Simulation summary

crystal	space group	case	functional	remark	result
glassy InGaZnO$_4$	-	O atom (bonded to 2 In and 1 Ga; 3.19 Å from the defect) at an O vacancy holding one H (charge -1; as H on metal; the missing O was bonded to 1 In, 2 Ga and 1 Zn; nearest metals Ga at 1.8 Å, Ga at 2.1 Å, In at 2.3 Å, Zn at 2.4 Å and In at 3.7 Å)	r2SCAN meta-GGA	not checked against measurements; a learned potential made the glass; metals trap two of the electrons, and in HSE06 such forms are almost never as stable as charge +1; without the cell's charged background, about 0.2 eV higher per unit of positive charge; with the core hole its sign may differ	O 1s binding energy shift in the initial-state approximation, relative to the O mean in the pristine film 0.04 eV; initial-state ΔBE(O 1s) vs. the same atom without the defect 0.20 eV
the reaction W(Cp)* + O* → W* + cyclo[CH(O)CHCHCHCH]* on W(110)	-	-	RPBE//rev-vdW-DF2	this method puts whole depositions too far uphill	reaction energy with each species adsorbed separately 2.09 eV
TiSi	Pnma	freestanding 0.54 nm (010) film, 3 ML thick	RPBE on rescaled r²SCAN geometries	this method missed its lab check on elements' work functions	work function 3.96 eV
OH-terminated amorphous SiO$_2$ (4.1 OH nm⁻²)	-	reaction [C2H3O2]* + Hf(NMe2)4 → NMe2* + [C2H3O2]Hf(NMe2)3 (Hf(NMe2)4 = tetrakis(dimethylamido)hafnium) at a full inhibitor layer of acetic acid (bound by AcOH + OH* → C2H3O2* + H2O; 3.4 per nm²), less one molecule per cell,, 1.45 nm² supercell, gas pressure 10 Pa	transition-state theory on rev-vdW-DF2//r²SCAN+rVV10	not checked against measurements; an unconfirmed saddle; one patch of a glass that a learned potential made; the slab has a lower form; with estimated vibrations	common logarithm of the net per-site reaction rate in s⁻¹ at 150 °C, competition from other reactions ignored -2.3; common logarithm of the net per-site reaction rate in s⁻¹ at 250 °C, competition from other reactions ignored -2.9; common logarithm of the net per-site reaction rate in s⁻¹ at 350 °C, competition from other reactions ignored -3.3
bare Ru(0001)	-	O atom (in CO; bonded to C) of reacted COS (split into CO (on Ru) and S (on Ru)), coverage 0.99 per nm²	RPBE ΔSCF on r²SCAN+rVV10 geometries	not checked against measurements; other products may be lower	BE(O 1s) + Φ(adsorbate-free surface) − BE(O 1s, O bonded to C in COS gas) -3.71 eV
adsorbate-free anatase TiO$_2$(101)	-	reaction Ti(hfac)* + Hhfac(g) → Ti(hfac)2* + H* (on O) at a top Ti atom (originally bonded to 5 O), 1.55 nm² slab cell	r²SCAN+rVV10	not checked against measurements; a state may be metastable; crowded by its periodic images	reaction energy for uptake of the ligand -0.45 eV
HfO$_2$ (Pca2₁)	-	monodomain (011) film at a biaxial strain of -2%, Voigt axes set with 1 on the long axis and 3 on the polarization vector counted from the fluorite structure	DFT-LDA	not checked against measurements	effective piezoelectric coefficient d$_{33}$,f of a clamped film along the film normal -0.64 pm/V
clean C54-TiSi$_2$(001) surface	-	tetrakis(dimethylamido)hafnium adsorbed on a full inhibitor layer of butanethiol (bound by BuSH → C4H9S* + H*; 5.1 per nm²), in-plane cell area 1.57 nm²	r²SCAN+rVV10	the slab has a lower form	d(Hf_mol···H_inh), shortest 3.16 Å; vertical position of the precursor's Hf atom relative to the topmost non-hydrogen atom of the unperturbed layer, positive above 3.0 Å; Bader net charge of the adsorbate 0.02 e